compound	space group	system	functional	remark	result
ordered W0.75Mo0.25O3	P4	-	PBE	doubtful	lattice parameter c 8.122 angstrom; shortest center-to-vertex distance in the W coordination polyhedron 1.736 angstrom
diplatinum silicide (Pt2Si)	P6_3/mmc	P = 3 GPa	PBE	doubtful	lattice parameter c 6.234 angstrom
Ga4N3P	P3m1	(10-10) biaxial strain, ε = -4.5%	PBE	-	lattice parameter c 10.70 angstrom; theoretical density 5.627 g/cm3; mean nearest-neighbor separation 1.970 angstrom; shortest center-to-vertex distance in the P coordination polyhedron 2.192 angstrom; d_max from P to its first coordination shell 2.296 angstrom; lattice strain perpendicular to the (10-10) planes 3.245 %
YSc5In2N8	R3m	uniaxial [11-20] strain of +3%	r2SCAN	-	lattice parameter c 62.82 angstrom; theoretical density 5.530 g/cm3; mean nearest-neighbor separation 2.257 angstrom; shortest center-to-vertex distance in the Y coordination polyhedron 2.343 angstrom; d_max from Y to its first coordination shell 2.394 angstrom; ⟨ε_⊥⟩ -0.606 %